First-principles data

GaAs (F-43m) with Ca on 3.12% of the Ga sites (6.9×10²⁰ cm⁻³) (periodic array of neutral dopants, at the undoped r2SCAN lattice, no spin-orbit coupling) was studied in TASK on r2SCAN geometries (remark: the same calculation in HSE06 missed its lab check; the mass is rough, as the band is strongly mixed), where its hole optical mass equals 0.551 m0 and its unscreened Drude plasma energy equals 1.31 eV.